When Zr₂Nb₃CN₄ (Immm, #71) is calculated with PBEsol, the formation energy per atom is -1.34 eV atom⁻¹.

We ran PET-OMat-S (machine-learned potential) on Ir₄GeSi (R3̄m, #166) and found that its formation energy per atom is -0.23 eV atom⁻¹.

We ran PBEsol on Al₃CuS₃Te₂ (P6̄2m, #189) and found that its formation energy per atom is -0.36 eV atom⁻¹.

Experimentally, CuBiS2 (Pnma) has a formation enthalpy of -138.2 kJ/mol, or -0.3581 eV/atom (298 K, EMF). When CuBiS2 (Pnma) is calculated with r2SCAN+D3(BJ) (remark: doubtful: it includes the strain energy of another functional's geometry), the formation energy per atom is -0.42 eV atom⁻¹.

We ran PBEsol on Sn₅Ge₅Si₂ (Cm, #8) and found that its formation energy per atom is 0.07 eV atom⁻¹.

We ran PBEsol on Al₃Ga₂PAs₄ (R3m, #160) and found that its formation energy per atom is -0.41 eV atom⁻¹.

When GaAlBi₂ (P3m1, #156) is calculated with SCAN (remark: doubtful: it includes the strain energy of another functional's geometry), the formation energy per atom is 0.01 eV atom⁻¹.

When Hf₂SnSiO₈ (I4̄m2, #119) is calculated with r2SCAN (remark: doubtful: it includes the strain energy of another functional's geometry), the formation energy per atom is -3.04 eV atom⁻¹.

When AgAuCuIn (P3m1, #156) is calculated with LDA (remark: doubtful: it includes the strain energy of another functional's geometry), the formation energy per atom is 0.07 eV atom⁻¹.

When Pt₃Pd₃Si₂ (Pmmm, #47) is calculated with LDA (remark: doubtful: it includes the strain energy of another functional's geometry), the formation energy per atom is -0.41 eV atom⁻¹.

We ran LDA on InGe₂SbSe₅ (P3m1, #156) (remark: doubtful: it includes the strain energy of another functional's geometry) and found that its formation energy per atom is -0.30 eV atom⁻¹.

When Ni₄AlSi (P6̄m2, #187) is calculated with PBEsol, the formation energy per atom is -0.55 eV atom⁻¹.

When Sr₂ZrHfO₆ (P4/mbm, #127) is calculated with PW91 (remark: doubtful: it includes the strain energy of another functional's geometry), the formation energy per atom is -3.44 eV atom⁻¹.

When ZrSiO4 (phase not stated) is measured, the formation enthalpy is -2022.1 kJ/mol (298 K). When zirconium(IV) silicate (P4̄m2, #115) is calculated with r2SCAN, the formation energy per atom is -2.82 eV atom⁻¹.

When Sr3Mn2O7 (I4/mmm) is calculated with revPBE, the formation energy per atom is -2.37 eV atom⁻¹.

When Cs₂Cd₃N₂S (P6/mmm, #191) is calculated with PET-OMat-S (machine-learned potential), the formation energy per atom is 0.18 eV atom⁻¹.